Simulation summary

NiSi in Pmmn, (100) surface, 4.4 Å film by r2SCAN → theoretical band gap 0.00 eV; vs observed: bulk NiSi (Pnma): band gap 0 eV (metallic, no gap)
cubic cesium zirconium iodide, (111) surface plane, film thickness 13.3 Å by PBEsol → ionization energy 5.59 eV
TaVP2 in Imm2 by MACE-MPA-0 (machine-learned potential) → shear modulus (Hill average) 132.0 GPa, Young's modulus (Hill average) 325.2 GPa
TiSnSe4 in P3m1, neutral Sn vacancy, 24-atom cell by LDA → theoretical gap between filled and empty levels 0.041 eV
HfZrO4 in Cmmm by MACE-MPA-0 (machine-learned potential) → energy of formation -3.59 eV/atom
ordered Hf₀.₇₅Zr₀.₂₅O₂ in I-42m, #121, neutral missing oxygen atom (v_O) (next to 2 Hf), supercell of 24 atoms by PBE → largest shift of a host atom 0.117 Å
lautite (CuAsS) in Pnma, #62, (010) surface plane, film thickness 7.7 Å by r2SCAN → work function 5.17 eV
IrRhAl₂ in P4/mmm, #123, neutral missing aluminum atom (v_Al), 32-atom supercell, referenced to the pure elements by r2SCAN → defect formation energy 2.25 eV